{"formula": "Y-Co-Sn compound Y8CoSn2", "sg": "C2/m", "xc": "r2SCAN", "EFG V_zz (Co) [×10²¹ V/m²]": 6.05, "electric field gradient asymmetry η at the cobalt nucleus": 0.03, "Co quadrupolar coupling constant C_Q (absolute value) [MHz]": 61.5, "highest nuclear quadrupole resonance frequency of cobalt [MHz]": 13.2, "EFG V_zz (Sn) [×10²¹ V/m²]": 11.1, "electric field gradient asymmetry η at the tin nucleus": 0.77}
{"formula": "C4H4O2", "sg": "P-1", "xc": "r²SCAN+rVV10", "C 2p orbital occupancy per atom": 2.6, "band center ε_2p − E_VBM of occupied C states [eV]": -3.82, "H 1s orbital occupancy per atom": 0.6, "band center ε_1s − E_VBM of occupied H states [eV]": -4.80, "O 2p orbital occupancy per atom": 4.6, "band center ε_2p − E_VBM of occupied O states [eV]": -3.63}
{"formula": "Al2(HPO3)3·4H2O", "sg": "P2_1", "xc": "r2SCAN", "hole effective mass along the b axis [m0]": 12, "effective mass of holes at an angle of 2° to [101] [m0]": 12}
{"formula": "Li3NiOF3", "sg": "P4/mmm", "xc": "HSE06", "calculated band gap [eV]": 4.62}
{"formula": "K2Ir(NH3)Cl5", "sg": "Pnma", "xc": "r²SCAN shifted to the HSE06 gap", "refractive index at 589 nm for light polarized along a": 1.76, "refractive index along the b axis at 589 nm": 1.79, "refractive index for 589 nm light polarised parallel to the c-axis": 1.77}
{"formula": "radium molybdenum nitride RaMoN3", "sg": "C2/m", "xc": "r²SCAN shifted to the HSE06 gap", "refractive index along the b axis at 589 nm": 2.51, "n (λ = 589 nm, E at 50° to c)": 3.05, "589 nm refractive index along an indicatrix axis inclined at 35° to a": 3.99}
{"formula": "Ti-Mo compound Ti5Mo", "sg": "P4/mmm", "xc": "r2SCAN", "unscreened Drude plasma energy [eV]": 3.86, "smallest principal value of unscreened ħω_p [eV]": 2.48, "first (lowest) plasmon energy [eV]": 9.24, "plasmonic quality factor −ε_1/ε_2 at 633 nm": 0.06, "fraction of incident sunlight absorbed by an opaque specimen [%]": 40, "visible transmittance T_vis at a film thickness of 10 nm [%]": 27}
{"formula": "Ce2SbBr2", "sg": "P-3m1", "xc": "HSE06", "calculated band gap [eV]": 0.00}
{"formula": "ordered SrAg2Sb1.5As0.5", "sg": "P-4m2", "xc": "r²SCAN+rVV10", "ρλ product along the least favorable axis [×10⁻¹⁶ Ω m²]": 110}
{"formula": "Na3USb3Se8", "sg": "R-3m", "xc": "r²SCAN+rVV10", "Sb quadrupolar coupling constant C_Q (absolute value) [MHz]": 39.8, "highest nuclear quadrupole resonance frequency of antimony [MHz]": 11.0}
{"formula": "Ba-Pd-Zn compound Ba2Pd5Zn12", "sg": "R-3m", "xc": "r2SCAN", "average partial charge on barium by Bader partitioning [e]": 1.18, "average partial charge on palladium by Bader partitioning [e]": -0.57, "average partial charge on zinc by Bader partitioning [e]": 0.04}
{"formula": "Ba2NpVS6", "sg": "C2/m", "xc": "r2SCAN", "calculated electronic band gap E_g with SOC included [eV]": 0.00}